DFT results

1. clean a-InGaZnO4 surface, etch step *ZnCl + HCl(g) → *ZnCl-Cl + H (on 1 O) (HCl splitting its H-Cl bond; once the site has reacted with 1 HCl), at a site with one Zn that starts bonded to O at 1.96, O at 1.97, O at 2.05 and Cl at 2.30 Å, 1.16 nm² cell: rev-vdW-DF2//r2SCAN+rVV10 (remark: not checked against measurements; a barrierless path may exist; one patch of a glass that a learned potential made; the reference surface relaxed to a lower form) forward barrier from the adsorbed state 0.20 eV, transition state energy E_TS referenced to the free reactants -0.27 eV, ΔE‡_rev 0.51 eV